At the ωB97M-V//r²SCAN+rVV10 level, tricarbonyl(trimethylenemethane)ruthenium adsorbed on a full inhibitor layer of bis(dimethylamino)dimethylsilane (bound by SiMe2(NMe2)2 + H* → SiC4H12N* + C2H7N; 0.7 per nm²) on methylated amorphous SiO2 (a model of SiOCH), with 2.8 Si-CH3 and 1.4 OH per nm² (1.45 nm² cell) (remark: not checked against measurements; one patch of a glass that a learned potential made; the slab may have a lower form) shows an adsorption energy for molecular (undissociated) adsorption, negative if favorable of -0.62 eV.